4H-SiC, substitutional titanium impurity at the silicon site next to a substitutional arsenic impurity at the silicon site, 4H polytype, charge 0, spin 1/2, on the hexagonal site of Si and the quasi-cubic site of Si, about Cs symmetry, nucleus: Si with 4 C at 1.84 to 1.91 Å, 3.0 Å from the atom with the most spin by DFT-HSE06 (remark: the isotropic part lacks core polarization) -> isotropic hyperfine interaction with the ²⁹Si nucleus -47.3 MHz, A_dip(²⁹Si) (A∥ = A_iso + 2A_dip) -1.51 MHz